Computed values

With HSE12s, we obtain for Pt substituting for Ca in cubic pyrochlore calcium pyrotantalate (substitution level 1/8) (remark: doubtful) a computed widest band gap in the vicinity of the Fermi level of 2.304 eV.